tetragonal CeBiTe (P4/nmm) by PET-OMat-S (machine-learned potential) => compression modulus 52 GPa
rhombohedral TiPt$_{2}$Al$_{4}$ (R$\bar{3}$m) by OFR2 => net magnetic moment μ 0.12 Bohr magnetons per atom
Pb2CrWO6 (Fm-3m), +1.6% uniaxial strain along [110] by r²SCAN => net magnetic moment μ 0.20 Bohr magnetons per atom
AuInGeSe4 (I-4) by HSE => calculated lowest direct bandgap 1.433 eV, harmonic average of the effective mass of holes over crystal directions 0.527 m₀
monoclinic Ni$_{3}$AgSb$_{2}$Bi (Cm) by MACE-MPA-0 (machine-learned potential) (remark: without LO-TO splitting) => highest-frequency Γ mode without LO–TO splitting 210 1/cm
rhombohedral Ti$_{2}$Al$_{3}$Ir$_{3}$ (R$\bar{3}$m) by GGA-PBEsol => compression modulus 191 GPa
hexagonal NiCoPd$_{3}$Al (P$\bar{6}$m2) by r²SCAN => volume 13.6 A^3/atom
BaNiO2 (P3121), spins parallel by PBEsol+U => calculated band gap 1.45 eV